DFT results

ferroelectric orthorhombic hafnium dioxide, La_Hf-Ta_Hf pair, charge +1, spin 1/2, about C1 symmetry, nucleus: Hf with 7 O at 2.00 to 2.32 Å, 2.08 Å from the atom with the most spin; r2SCAN on HSE06 geometries (remark: a lower, rearranged state exists; the electron may be partly the host's own; the isotropic part lacks core polarization); ¹⁷⁷Hf isotropic hyperfine parameter a_iso: -20.5 MHz; ¹⁷⁷Hf anisotropic hyperfine parameter b (A∥ = a + 2b): -0.93 MHz